DFT results

r2SCAN+rVV10 gives C3H2KN5O5 (space group P2_1/c) an energy above hull of 577 meV/atom, a cohesive energy of 4.55 eV/atom and a density of 2.13 g/cm³.